Calculations on the (11-20) SnGeSSe surface [R3m, No. 160] (4.0 Å thick film) with DFT-LDA (remark: doubtful: it includes the strain energy of another functional's geometry) yield a surface energy of 0.3 J/m2.